Simulation summary

* iridium monosilicide [#62], MnP prototype, b < a < c setting, [010] tensile loading, other stresses relaxed to zero: r²SCAN interatomic distance of the most elongated Ir-Si neighbor pair at 12.5% strain in tension 2.641 Å, interatomic distance of the most elongated Ir-Si neighbor pair at 15% strain in tension 2.658 Å